Calculated properties

## Cd₂Zn₄S₅Se in Cm, monoclinic, neutral interstitial cadmium, 36-atom cell
HSE06 hybrid DFT results
calculated widest gap in the density of states around E_F: 1.004 eV
calculated ε(lowest unoccupied) − ε(highest occupied): 0.399 eV

## LiCl2 in P-1, (100) surface, 7.0 Å film
r2SCAN meta-GGA results
E_vac − E_VBM: 7.58 eV